Calculated properties

Crystal & Symmetry & Case & experimental value & Functional & Result \\
\hline
VW2N3 & P-6m2 & - & - & PET-OMat-S (machine-learned potential) & lowest optical phonon at the zone centre (negative if imaginary) 86.99 cm⁻¹ \\
rock-salt CaO & Fm-3m & at a pressure of 4 GPa & CaO (Fm-3m) at ambient pressure: Young's modulus = 200 GPa (ceramic), C12 = 57.67 GPa (single crystal, 300 K, resonant ultrasound spectroscopy); CaO (NaCl type, Fm-3m) at ambient pressure: C11 = 223 GPa (single crystal, 298 K); CaO (rock salt, Fm-3m) at ambient pressure: shear modulus = 81.4 GPa (298 K, Hill average of single-crystal constants, ultrasonic pulse) & DFT (LDA) & hole mass (harmonic mean over directions) 0.788 m_e; shear modulus (Hill average) 94.21 GPa; Young's modulus (Hill average) 233.0 GPa; elastic constant C11 303.7 GPa; elastic constant C12 69.17 GPa \\